DFT (r2SCAN) run on Sc₃AgRh₂Ge₃ [Amm2] (remark: doubtful: the cell and its end members may not have kept one structure) finished: enthalpy of mixing ΔH_mix from the P6̄2m end members ScRhGe and ScAgGe = 30.70 meV per atom